| Compound | Symmetry | System | Functional | Remark | Result |
|---|---|---|---|---|---|
| OH-terminated amorphous SiO2 (4.1 OH nm⁻²) | - | tetrakis(dimethylamido)hafnium adsorbed on a full inhibitor layer of butyl(dimethylamino)dimethylsilane (bound by SiMe2(nBu)(NMe2) + H* → SiC6H15* + C2H7N; 2.1 per nm²), less one molecule per cell,, lateral cell area 1.45 nm², under 10 Pa of gas | transition-state theory on optB88-vdW//r2SCAN+rVV10 | not checked against measurements; one patch of a glass that a learned potential made; the slab has a lower form; with estimated vibrations | log10 θeq of the intact molecule at 250 °C, neglecting reactions -2.2 |
| sinoite (Si2N2O) | - | nitrogen-on-oxygen antisite defect (N_O), charge +1, spin 1, about Cs symmetry, nucleus: N with 3 Si at 1.69 to 1.74 Å, 2.73 Å from the atom with the most spin, mean of 2 alike | HSE | HSE06, which gave the structure, may spread the hole too far | net p-electron spin within the atom's projector augmented-wave sphere 0.061 electrons |
| polar orthorhombic (Pca21) HfO2 with Pb on 9.38% of the cation sites and compensating vacancies on 4.69% of the O sites | - | stress-free, one quasi-random Hf29Pb3O61 cell | r2SCAN+rVV10 | - | average Bader charge of Pb 1.36 e; average Bader charge of Hf 2.72 e; average Bader charge of O -1.36 e |
| 4H-SiC | P63mc, #186 | niobium-on-carbon substitution (Nb_C), polytype 4H, site C(k), defect charge +1, Nb off-site after relaxation, defect density 1e20 cm^-3, scattering by free carriers excluded | PBEsol (partly with r2SCAN force constants) + T-matrix and Boltzmann transport | the same calculation in r2SCAN missed its lab check on dopants that give free carriers; the defect's scattering is probably a little low; from a small supercell, whose images affect the defect strongly | avg. phonon-defect relaxation rate 1/τ_def (f = 2 THz) 1.4 ns⁻¹; avg. phonon-defect relaxation rate 1/τ_def (f = 3 THz) 16 ns⁻¹; avg. phonon-defect relaxation rate 1/τ_def (f = 4 THz) 250 ns⁻¹; avg. phonon-defect relaxation rate 1/τ_def (f = 6 THz) 250 ns⁻¹; avg. phonon-defect relaxation rate 1/τ_def (f = 8 THz) 210 ns⁻¹; avg. phonon-defect relaxation rate 1/τ_def (f = 12 THz) 220 ns⁻¹ |
| hydrogen-passivated (2×1) reconstruction of the silicon (001) surface, outside the reaction site | - | reaction AsCl3(g) → AsCl2* + Cl* (dissociative adsorption) at the two atoms of one dimer (bare Si and bare Si), slab model with a 2.36 nm² lateral cell | r2SCAN+rVV10 | not checked against measurements | E_ads before reaction (negative = bound) -0.52 eV; ΔE_rxn from the separated reactants to the product -3.09 eV |
| (111) slab in vacuum with 3 cation layers cut from bulk rhombohedral HfO2 (space group R3) | - | indexed with a = 5.1 Å, b = 5.1 Å, c = 5.1 Å, no adsorbates, positive and negative faces defined by the polarization of the unrelaxed slab | PBEsol on r2SCAN+rVV10 geometries | not checked against measurements | total energy of the corresponding bulk phase relative to the bulk m-phase (P21/c) 192.5 meV per cation |
| second transition state in the aqueous cleavage of the Si-N bond of Si(NH2)2(OH)-NHSiH3 (a cluster model of silicon nitride) by water (helped by F⁻) | - | 3 further explicit waters, etchant at 1 mol/L, associative path; at this point: 2 H transfers | ωB97M-V/SMD//B3LYP-D4 | - | Wiberg bond index of the Si–N bond to the leaving group 0.72; IAO partial charge of the central Si 1.74 e; net atomic charge of the leaving N from IAO population analysis -1.19 e |
| Y_Pd substitutional impurity in unsupported 2D penta-PdSe2 | - | - | rev-vdW-DF2 | not checked against measurements | formation energy when neutral (from hcp Y and fcc Pd) -1.81 eV |